DFT results

[PBEsol] alpha-cristobalite SiO₂ (101) surface carrying 4.9 × 10¹⁴ single silanols/cm², band of the O-H stretch of weakly hydrogen-bonded OH bonded to Si (the lower in wavenumber of 2 such; one mode per cell) at the reacting site after the step O-Hf(C5H5)(OH)2* + H2O → O-Hf(OH)3* + CpH (earlier: HfCp(NMe2)3 binds at O-H and loses NMe2 as HNMe2, then H2O replaces the grafted group's NMe2 with OH, releasing HNMe2 (twice)), slab model with a cell area of 1.6 nm² (remark: the product may have lower forms): mean length of the stretching bonds = 0.983 Å